Calculated properties

DFT (PBEsol) run on hexagonal BGaMo2 (11-20) in #194, 7.7 Å film finished: work function = 4.16 eV
DFT (PBEsol) run on RbCrSe2 in P-3m1, (11-20) surface, 5.7 Å film finished: work function = 3.30 eV
HSE12s run on tetragonal Au3BiMg2 (110) in #123, 9.4 Å film finished: work function = 4.11 eV
DFT (PBEsol) run on monoclinic Br2Cl4Tl2W (110) in #12, 11.4 Å film finished: work function = 4.52 eV
DFT (PBEsol) run on CuGePSe in R3m, (11-20) surface, 5.8 Å film finished: work function = 5.28 eV
r2SCAN meta-GGA run on Au2Mg4Pd, (0001)-oriented slab, about 15 Å thick (on the ordered crystal's own axes) finished: work function = 3.47 eV
r2SCAN meta-GGA run on monoclinic Mo2NbV6 (001) in #12, 8.7 Å film finished: work function = 3.71 eV
optPBE-vdW run on orthorhombic NbTa11 (010) in #65, 20.9 Å film finished: work function = 4.90 eV
HSE12s run on tetragonal Au2BiMg (110) in #123, 7.3 Å film finished: work function = 4.16 eV
DFT (PBEsol) run on tetragonal Pd4Ti4Zn (001) in #139, 3.8 Å film finished: work function = 4.00 eV
AM05 run on titanium diselenide, (001)-oriented slab, about 8 Å thick, with Te for the outermost Se finished: work function = 4.91 eV
r2SCAN meta-GGA run on cubic AlW (111) in #227, 10.8 Å film finished: work function = 4.67 eV
HSE06 hybrid DFT run on tetragonal Ag4Mg5Pd (110) in #123, 9.2 Å film finished: work function = 4.03 eV
r2SCAN meta-GGA run on hexagonal AuLa2Si2Zn (11-20) in #187, 8.5 Å film finished: work function = 3.57 eV
HSE06 hybrid DFT run on TaPt in Pmma, (100) surface, 16.1 Å film finished: work function = 4.92 eV
r2SCAN+D3(BJ) run on monoclinic Se3Te5Zr4 in #6, 2D form, 2 layers finished: work function = 5.00 eV